compound	symmetry	method	result
Li$_{2}$AgIn	No. 216	DFT-PBEsol	resistivity at 300 K of a square wire 8 nm wide 19.3 μΩ cm
InCrO$_{3}$	No. 62	r2SCAN+U	mean electron mass 0.36 m_e